{"compound": "Cu₄SSeTe₂", "space_group": "P3m1", "system": "+3% biaxial strain in (10-10), no Poisson relaxation", "method": "HISS+SOC", "near-Fermi-level density of states (DOS, window half-width ≈ 0.2 eV) [states/eV per atom]": 0.602}
{"compound": "V4ZnCuC2", "space_group": "P-6m2", "method": "SOGGA11", "near-Fermi-level density of states (DOS, window half-width ≈ 0.2 eV) [states/eV per atom]": 0.791}
{"compound": "CuPd₂Zn₆", "space_group": "P-62m", "method": "HSEsol+SOC", "near-Fermi-level density of states (DOS, window half-width ≈ 0.2 eV) [states/eV per atom]": 0.227}
{"compound": "Mo₅Ta₂Ti", "space_group": "I4/mmm", "method": "LDA", "remark": "doubtful: the average over energy may be far from the value at the Fermi level itself, and can even change the other way", "near-Fermi-level density of states (DOS, window half-width ≈ 0.2 eV) [states/eV per atom]": 0.762}
{"compound": "ZrTi2Ru3", "space_group": "P4/mmm", "method": "PBEsol", "near-Fermi-level density of states (DOS, window half-width ≈ 0.2 eV) [states/eV per atom]": 0.280, "G_Hill [GPa]": 98.09, "Hill-averaged Young's modulus [GPa]": 256.1, "single-crystal elastic constant C11 [GPa]": 401.6, "single-crystal elastic constant C12 [GPa]": 116.2, "single-crystal elastic constant C13 [GPa]": 136.1}
{"compound": "CLiNiRh₂", "space_group": "P4/mmm", "method": "PBEsol+SOC", "near-Fermi-level density of states (DOS, window half-width ≈ 0.2 eV) [states/eV per atom]": 0.849}
{"compound": "AgAl₃Ti₂", "space_group": "P3m1", "method": "MS0", "near-Fermi-level density of states (DOS, window half-width ≈ 0.2 eV) [states/eV per atom]": 0.608}
{"compound": "Hf₂Sn", "space_group": "Cmmm", "system": "+1% (100) biaxial strain", "method": "r2SCAN-L", "near-Fermi-level density of states (DOS, window half-width ≈ 0.2 eV) [states/eV per atom]": 0.688}
{"compound": "Ni₂SbSn", "space_group": "P-6m2", "method": "TM", "near-Fermi-level density of states (DOS, window half-width ≈ 0.2 eV) [states/eV per atom]": 0.478, "avg. Fermi velocity vF [10⁵ m/s]": 6.741}
{"compound": "Y2Co2CSi2", "space_group": "C2/m", "system": "at 1.5 GPa", "method": "HISS", "near-Fermi-level density of states (DOS, window half-width ≈ 0.2 eV) [states/eV per atom]": 0.343}
{"compound": "AgAl₇La₂", "space_group": "P-4m2", "method": "WC", "near-Fermi-level density of states (DOS, window half-width ≈ 0.2 eV) [states/eV per atom]": 0.317}
{"compound": "N₂SrTa", "space_group": "R-3m", "method": "WC", "near-Fermi-level density of states (DOS, window half-width ≈ 0.2 eV) [states/eV per atom]": 0.338, "avg. Fermi velocity vF [10⁵ m/s]": 5.818}
{"compound": "Pd₅Zr", "space_group": "Cmmm", "method": "HSE06", "near-Fermi-level density of states (DOS, window half-width ≈ 0.2 eV) [states/eV per atom]": 0.239}
{"compound": "ZrGaSi", "space_group": "P-6m2", "method": "WC", "near-Fermi-level density of states (DOS, window half-width ≈ 0.2 eV) [states/eV per atom]": 0.633, "avg. Fermi velocity vF [10⁵ m/s]": 5.816}
{"compound": "tungsten diarsenide", "space_group": "C2/m", "method": "HSE06", "near-Fermi-level density of states (DOS, window half-width ≈ 0.2 eV) [states/eV per atom]": 0.216}
{"compound": "C₃Hf₂Nb", "space_group": "P-3m1", "method": "BLYP", "near-Fermi-level density of states (DOS, window half-width ≈ 0.2 eV) [states/eV per atom]": 0.285}
{"compound": "GeSiTa₂Ti₂", "space_group": "P4mm", "method": "WC", "near-Fermi-level density of states (DOS, window half-width ≈ 0.2 eV) [states/eV per atom]": 0.588}
{"compound": "TiNbCN", "space_group": "P21/m", "method": "HSE06", "near-Fermi-level density of states (DOS, window half-width ≈ 0.2 eV) [states/eV per atom]": 0.262}
{"compound": "Mg6AlSn", "space_group": "P4/mmm", "method": "r²SCAN", "near-Fermi-level density of states (DOS, window half-width ≈ 0.2 eV) [states/eV per atom]": 0.400}
{"compound": "CoMo₆Ru", "space_group": "Pm-3", "system": "with the lattice vectors of V₆RuCo", "method": "optPBE-vdW", "remark": "doubtful", "near-Fermi-level density of states (DOS, window half-width ≈ 0.2 eV) [states/eV per atom]": 1.208}
{"compound": "AlFeMnPt", "space_group": "F-43m", "method": "PBEsol", "near-Fermi-level density of states (DOS, window half-width ≈ 0.2 eV) [states/eV per atom]": 0.618, "avg. Fermi velocity vF [10⁵ m/s]": 1.492, "degree of spin polarisation around EF [%]": 85.00, "G_Hill [GPa]": 85.39, "Hill-averaged Young's modulus [GPa]": 225.9, "single-crystal elastic constant C11 [GPa]": 271.7}
{"compound": "MgPd₃Sc₂", "space_group": "P4/mmm", "method": "r2SCAN+SOC", "remark": "doubtful", "near-Fermi-level density of states (DOS, window half-width ≈ 0.2 eV) [states/eV per atom]": 0.461}
{"compound": "CN₃Nb₃V", "space_group": "P3m1", "method": "r²SCAN", "near-Fermi-level density of states (DOS, window half-width ≈ 0.2 eV) [states/eV per atom]": 0.402}
{"compound": "γ-CuTi", "space_group": "P4/nmm", "system": "+3% (110) biaxial strain", "method": "r2SCAN+D3(BJ)", "near-Fermi-level density of states (DOS, window half-width ≈ 0.2 eV) [states/eV per atom]": 0.574, "avg. Fermi velocity vF [10⁵ m/s]": 4.021, "energy relative to the unstrained structure [meV/atom]": 20.39, "mean in-plane stress σ∥ (positive = tensile) [GPa]": 7.541}
{"compound": "GeSiTi", "space_group": "C2/m", "method": "PBEsol", "near-Fermi-level density of states (DOS, window half-width ≈ 0.2 eV) [states/eV per atom]": 0.516, "ρ × λ (directional average) [10⁻¹⁶ Ω m²]": 9.666}
{"compound": "Al₃GaN₃Sb", "space_group": "Cm", "method": "r²SCAN", "remark": "doubtful: two programs disagree under PBEsol", "near-Fermi-level density of states (DOS, window half-width ≈ 0.2 eV) [states/eV per atom]": 0.342}
{"compound": "InRh₂Sc", "space_group": "Fm-3m", "method": "LDA", "near-Fermi-level density of states (DOS, window half-width ≈ 0.2 eV) [states/eV per atom]": 0.218, "avg. Fermi velocity vF [10⁵ m/s]": 4.628}
{"compound": "AuCa₃Pt₂", "space_group": "P4/mmm", "method": "vdW-DF", "near-Fermi-level density of states (DOS, window half-width ≈ 0.2 eV) [states/eV per atom]": 0.360}
{"compound": "La₃OY", "space_group": "Pm-3m", "system": "under 0.5 GPa", "method": "AM05", "near-Fermi-level density of states (DOS, window half-width ≈ 0.2 eV) [states/eV per atom]": 0.831}
{"compound": "Nb₂PtSi₂", "space_group": "Immm", "system": "with the lattice vectors of Nb₂NiSi₂", "method": "MS-PBEl", "near-Fermi-level density of states (DOS, window half-width ≈ 0.2 eV) [states/eV per atom]": 0.310}
{"compound": "Ag₃CaGa", "space_group": "I4mm", "method": "r2SCAN+SOC", "near-Fermi-level density of states (DOS, window half-width ≈ 0.2 eV) [states/eV per atom]": 0.395}
{"compound": "Au₃Pt₂", "space_group": "R-3m", "method": "r²SCAN", "near-Fermi-level density of states (DOS, window half-width ≈ 0.2 eV) [states/eV per atom]": 0.429}